DFT results

monoclinic Y₂GeSiO₇ in Cm / SevenNet-l3i5 (machine-learned potential) / compression modulus 129 GPa
hexagonal SnSi₂C₃ in P6₃mc / PET-OMat-S (machine-learned potential) / formation energy from the elements 0.23 eV/atom
hexagonal TiWS₂Te₂ in P6̄m2, at 1 gigapascals / DFT (r2SCAN) / density of electronic states g(E) within roughly 0.2 eV on either side of the Fermi level 0.704 states/eV per atom
rhombohedral Ge₂BiSbSe₅ in R3m, under biaxial strain of +0.5% in the (0001) plane / rev-vdW-DF2 / strain energy 0.203 meV atom⁻¹ / half-trace of the in-plane stress tensor (compression negative) 0.432 GPa
matlockite (PbFCl) in P4/nmm, at 2 GPa / DFT (PBEsol) / m.p. 978.7 K [observed: PbFCl (PbFCl type, P4/nmm) at ambient pressure: melting point = 874 K]
SnC5Si2 in Cm / DFT (PBEsol) (remark: doubtful: it includes the strain energy of another functional's geometry) / formation energy from the elements 0.60 eV/atom
rhombohedral Mo₂RhCoAl₄ in R3̄m, at 12 gigapascals / WC / density of electronic states g(E) within roughly 0.2 eV on either side of the Fermi level 1.179 states/eV per atom / spin polarisation of the electronic states near the Fermi level -53.55 % / largest single-site spin moment (m_max) 0.900 Bohr magnetons
hexagonal manganese(II) telluride (MnTe) in P6₃/mmc, under biaxial strain of +0.5% in the (112̄0) plane / MACE-MPA-0 (machine-learned potential) / strain energy 0.184 meV atom⁻¹ / half-trace of the in-plane stress tensor (compression negative) 0.246 GPa
monoclinic Ba₂Mg₂MnF₁₀ in C2/m / DFT (r2SCAN) / largest single-site spin moment (m_max) 4.620 Bohr magnetons
orthorhombic YLiTi₂O₆ in Pmn2₁ / PW91 / calculated Eg 2.89 eV
monoclinic Ge₄ScBi₃Te₁₀ in Pm, +1.5% (001) biaxial strain, out-of-plane dimension fixed / DFT (r2SCAN) (remark: doubtful) / strain energy 4.110 meV atom⁻¹
monoclinic NbMoSe₄ in Cm / r²SCAN+rVV10+SOC / density of electronic states g(E) within roughly 0.2 eV on either side of the Fermi level 0.512 states/eV per atom
Au3PdCu4Sn4 in Amm2 / DFT (PBE) / density of electronic states g(E) within roughly 0.4 eV on either side of the Fermi level 0.299 states/eV per atom
orthorhombic WMoO₅ in Amm2 / DFT (PBE) / longest center-to-vertex distance in the Mo coordination polyhedron 2.215 angstrom
trigonal InAl₂P₃ in P3m1 / GW (G0W0 from PBE) / calculated minimum direct band gap 2.681 eV
Mo2STe3 in P-3m1 / DFT-LDA / formation energy from the elements -0.46 eV/atom
orthorhombic EuY₄Ge₂Si₂ in Cmce / PBE+U / volume per atom 24.7 Å³/atom
CsCl-type IrAl, at 2 gigapascals / DFT (PBE) / a 3.007 angstrom / mass per unit volume 13.38 g/cc / mean nearest-neighbour (NN) spacing 2.604 angstrom / shortest center-to-vertex distance in the Ir coordination polyhedron 2.604 angstrom / longest center-to-vertex distance in the Ir coordination polyhedron 2.604 angstrom / ΔV/V -0.845 % [observed: IrAl (B2, Pm-3m) at ambient pressure: a = 2.985 Å; IrAl (Pm-3m) at ambient pressure: density = 13.709 g/cm³ (X-ray)]
monoclinic MgZnO₂ in Cm / MACE-MPA-0+D3(BJ) (machine-learned potential) / compression modulus 133 GPa
BaSrMgReO6 in F-43m, +1.5% uniaxial strain along [001] / DFT (PBEsol) / density of electronic states g(E) within roughly 0.2 eV on either side of the Fermi level 0.439 states/eV per atom / spin polarisation of the electronic states near the Fermi level 50.55 % / largest single-site spin moment (m_max) 0.503 Bohr magnetons
Bi3Te2Se in P3m1, +1% biaxial strain in the (0001) plane / DFT-LDA / volume per atom 31.7 Å³/atom
GeZrN2 in R-3m / rVV10 (remark: without LO-TO splitting) / maximum zone-center phonon frequency (no LO-TO splitting) 530 1/cm
orthorhombic MnFe₃Ge₈ in C222, -1% [010] uniaxial strain / DFT-LDA / calculated Eg 0.00 eV
rhombohedral In₂GaAlO₆ in R3, [112̄0], [11̄00] shear strain component = +1.5% / DFT (PBEsol) / mean nearest-neighbour (NN) spacing 1.961 angstrom / shortest center-to-vertex distance in the Ga coordination polyhedron 1.947 angstrom / longest center-to-vertex distance in the Ga coordination polyhedron 2.082 angstrom